crystal; space group; system; functional; remark; result
α-Ga2O3; R-3c; Sn on Ga's site, charge +1, no free-carrier scattering, 1e20 defects/cm³, averaged over directions; HSE06 (partly with r2SCAN force constants) + T-matrix and Boltzmann transport; "the same calculation in r2SCAN missed its lab check on dopants that give free carriers; the defect's scattering is probably a little low"; "suppression of the phonon thermal conductivity at room temperature 3.5 %; extra thermal resistivity at room temperature 2.5 m K/kW"
amorphous InZnO_x (In/Zn = 1/2); -; "O atom (bonded to 1 In and 3 Zn; 3.15 Å from the defect) at an O vacancy holding one H (charge -1; as H on metal; the missing O was bonded to 1 In and 3 Zn; nearest metals In at 1.9 Å, Zn at 1.9 Å, Zn at 2.3 Å, Zn at 2.4 Å and Zn at 3.6 Å)"; DFT-r2SCAN; "such values missed their lab check; a learned potential made the glass; it may ionize in a larger cell; metals trap two of the electrons, and in HSE06 such forms are almost never as stable as charge +1; the sign means little, as η is near 1"; "C_Q (e²qQ/h) of ¹⁷O 1.49 MHz; η_Q 0.99"